compound & space group & method & result & expt. \\
\hline
ZnPd$_{2}$Ba$_{2}$ (1 1 -1) & #15 & r2SCAN meta-GGA & E$_{surf}$ 0.49 J m-2 & - \\
tetragonal Bi2 Er2 Ni1 & P-4m2, #115 & DFT-LDA & volumetric mass density 11.23 g/cm3; N(E$_{F}$) 0.15 per eV per atom & - \\
Mg$_{2}$FeH$_{6}$ (magnesium iron hydride) & #225 & r2SCAN meta-GGA & calculated band gap E$_{g}$ 2.48 eV & - \\
NaTl2ScF6 & Fm-3m & r2SCAN+rVV10 & self-trapping energy for holes 1.25 eV; self-trapped hole level depth 3.24 eV; hole polaron hopping barrier 0.57 eV & - \\
YPd2Al3 & P6/mmm & r2SCAN meta-GGA & volume per atom 17.4 Å3/atom & - \\
BiF$_{3}$ (bismuth trifluoride) & #62 & r2SCAN meta-GGA & volumetric mass density 7.94 g/cm3; E$_{compound}$ − E$_{competing}$ phases -314 meV atom⁻¹; cohesion energy 3.84 eV atom⁻¹ & BiF3 (cubic, Fm-3m): density 8.3 g/cm³ (298 K); BiF3 (phase not stated): cohesive energy 3.47 eV per atom (heats of formation) \\
orthorhombic Cs2 H4 Zn1 & Pnma, #62 & r2SCAN meta-GGA & magnetic moment per atom 0.00 μB per atom & - \\
1T-silicon ditelluride & #164 & r2SCAN+rVV10 & magnetic moment per atom 0.00 μB per atom & - \\